| formula | symmetry | functional | result |
|---|---|---|---|
| double perovskite Cl6Cs2CuSb | - | r2SCAN+rVV10 | highest-frequency Cl NQR line 14.0 MHz |
| H2PaTe | Pmmn | DFT-HSE06 | calculated bandgap 0.46 eV |
| Cu2Ga3La2 | Cmcm | DFT-r2SCAN | lanthanum 5d density of states at the Fermi energy per eV per lanthanum atom 0.95; lanthanum 4f density of states at the Fermi energy per eV per lanthanum atom 0.10; copper 3d density of states at the Fermi energy per eV per copper atom 0.21; gallium 4s density of states at the Fermi energy per eV per gallium atom 0.026; gallium 4p density of states at the Fermi energy per eV per gallium atom 0.84 |
| AlCo3Mn5Nb3 | P3m1 | DFT-r2SCAN | log-log slope of magnetic moment versus volume 2.65; incompressibility K 140 GPa |
| BiO8SbSc2 | Cmmm | DFT-r2SCAN | Pugh's ratio B/G 2.01; longitudinal sound velocity 6.96 km s⁻¹; transverse acoustic velocity 3.81 km s⁻¹; Debye-averaged speed of sound 4.24 km s⁻¹; Debye temperature TD 546 K; κL,min 1.5 W/mK |
| BaCoCm2O5 | Immm | r2SCAN+U shifted to the HSE06 gap | direct absorption edge (α = 1 μm⁻¹) 3.49 eV; calculated offset of the absorption onset above the band gap 0.43 eV; direct absorption edge (α = 10 μm⁻¹) 4.20 eV; optical absorption coefficient for vertical transitions at a wavelength of 589 nm 0.00 per μm; η_max of an ideal 0.5 μm thick solar cell (direct transitions only) 1.4 % |
| Zr2TaRu | Imm2 | DFT-r2SCAN | cell volume per atom 18.8 A^3/atom |
| Sc2Zn2Zr | P4/mbm | DFT-r2SCAN | Sc atomic magnetic moment μ(Sc) 0.12 μ_B; Zr atomic magnetic moment μ(Zr) 0.36 μ_B |
| ScPtCu2 | I4/mmm | DFT-r2SCAN | calculated bandgap 0.00 eV |
| HgN3 | P21/c | r2SCAN+rVV10 | occupation n_5d per Hg atom 9.9; centre of gravity of the occupied Hg 5d states with respect to the top of the valence band -5.67 eV; occupation n_2p per N atom 3.2; centre of gravity of the occupied N 2p states with respect to the top of the valence band -4.76 eV |
| SrLaFeVO6 | P1 | r2SCAN+U | band-gap shift per unit pressure -11.8 meV/GPa; calculated band-gap deformation potential dE_g/d ln V 2.07 eV; calculated dE_g^dir/d ln V 1.96 eV; log-log slope of magnetic moment versus volume 0.15; incompressibility K 175 GPa |
| C12H18NiO4 | P-1 | r2SCAN+rVV10 | mh at 9° to [100] 1.7 mₑ; hole effective mass at 7° from the c axis 5.4 mₑ |
| Bi3S6Sb | Cmc2_1 | DFT-r2SCAN | r2SCAN-calculated gap in the absence of spin-orbit effects 1.34 eV |
| Au8SnZn2 | C2/m | DFT-r2SCAN | ε2^inter(0.5 eV) 99; ε2^inter(0.75 eV) 50; ε2^inter(1 eV) 37; ε2^inter(1.25 eV) 29; ε2^inter(1.5 eV) 23; ε2^inter(2 eV) 14 |
| Au2Ba2Ge | C2/m | DFT-r2SCAN | ⟨V_Bader⟩(Ba) 28.9 Å^3; ⟨V_Bader⟩(Au) 34.2 Å^3; ⟨V_Bader⟩(Ge) 28.1 Å^3 |
| FePt2 | Cmcm | DFT-r2SCAN | Re εr at 633 nm wavelength -5.1; ε2 at 633 nm 33 |
| Cu2Mg2Sc3 | Cmmm | DFT-r2SCAN | magnetization 0.042 T; spin polarization at the Fermi level 11 % |
| Ag3ZnAl2 | Pmmn | DFT-r2SCAN | incompressibility 104 GPa |
| Cl8HgK2Re | P2/m | r2SCAN+rVV10 | occupation n_3p per K atom 6.0; centre of gravity of the occupied K 3p states with respect to the top of the valence band -12.58 eV; occupation n_5d per Hg atom 9.9; centre of gravity of the occupied Hg 5d states with respect to the top of the valence band -6.50 eV; occupation n_5d per Re atom 4.9; centre of gravity of the occupied Re 5d states with respect to the top of the valence band -2.97 eV |
| Br2CdO2PbSr | Cm | DFT-r2SCAN | elastic constant C46 0.5 GPa |
| I6RbScSn | P312 | r2SCAN+rVV10 | formation energy -1.17 eV atom⁻¹ |
| La3GaN | Pm-3m | r2SCAN+rVV10 | dip position in the reflection spectrum 520 nm; dip reflectivity R_dip 49 % |
| ScIrZnGa | F-43m | DFT-r2SCAN | minimum Ir–Zn interatomic distance 2.69 Å; minimum Sc–Ga interatomic distance 2.69 Å; minimum Sc–Zn interatomic distance 2.69 Å |
| AgBa | Pm-3m | DFT-r2SCAN | average partial charge on barium by Bader partitioning 1.14 e; average partial charge on silver by Bader partitioning -1.14 e |
| AcAuZn | P6_3/mmc | DFT-r2SCAN | ρλ figure of merit along the worst transport axis 16.9 ×10⁻¹⁶ Ω m² |
| AgAu2In2MgY3 | Amm2 | DFT-r2SCAN | yttrium 4d density of states at the Fermi energy per eV per yttrium atom 0.78; silver 4d density of states at the Fermi energy per eV per silver atom 0.037; gold 5d density of states at the Fermi energy per eV per gold atom 0.062; indium 5s density of states at the Fermi energy per eV per indium atom 0.032; indium 5p density of states at the Fermi energy per eV per indium atom 0.42 |
| CuF6Fr2 | I4/mmm | r2SCAN + SOC | magnetic anisotropy constant K -0.17 MJ/m³; magnetic anisotropy energy (MAE) -0.20 meV per magnetic atom; μ₀M_spin 0.06 T |
| Bi2K3S6Y | C2/m | DFT-HSE06 | calculated smallest direct band-gap energy Eg,dir 2.84 eV; calculated Eg^SOC 2.22 eV; calculated smallest direct gap including spin–orbit coupling (SOC) 2.22 eV |
| Au2LaPt3 | P6/mmm | DFT-r2SCAN | formation energy -0.70 eV atom⁻¹ |
| Al3CuSe5 | P1 | DFT-r2SCAN | elastic constant C44 23.7 GPa; elastic constant C55 36.3 GPa; elastic constant C66 39.7 GPa; elastic constant C14 -3.1 GPa; elastic constant C15 0.6 GPa; elastic constant C16 0.4 GPa |
| CuFe2Rh3 | P-3m1 | DFT-r2SCAN | formation energy -0.17 eV atom⁻¹ |
| RhPd2Al3 | P-3m1 | DFT-r2SCAN | principal EFG component Vzz at the Rh site -0.64 ×10²¹ V/m²; EFG asymmetry (Rh) 0.00; principal EFG component Vzz at the Pd site 0.38 ×10²¹ V/m²; EFG asymmetry (Pd) 0.00; unsigned quadrupole coupling constant (QCC) of Pd 6.01 MHz; highest-frequency Pd NQR line 1.80 MHz |